Simulation summary

r²SCAN run on Al11InO17 [P63/mmc] finished: distance to the convex hull = 38 meV atom⁻¹, cohesive energy = 6.26 eV atom⁻¹, ρ = 3.66 g/cm³